Computed values

Q: What does r²SCAN give for the (100) surface of Ag2GeS3 (Cmc21) (17.5 Å film) (remark: doubtful: it includes the strain energy of another functional's geometry)?
A: The specific surface energy is 0.2 J/m^2.

Q: What does GGA-PBEsol give for the (100) surface of CrNbO4 (I-4m2) (3.9 Å film)?
A: The specific surface energy is 0.7 J/m^2.